V_O + 2 H near the amorphous SiO2/amorphous InGaZnO4 interface, model 2, depth in a-InGaZnO4 = 6.6 Å, relative to interface 1 by r2SCAN meta-GGA (remark: one site in one model; the passivant doesn't stay bonded at the defect; includes a wider rearrangement of the stack; an unsure charge correction; not checked against measurements) => binding energy, positive = bound, referenced to 2 separate H interstitial atoms 5.0 Å into the amorphous InGaZnO4, at EF = EC(a-InGaZnO4) 2.92 eV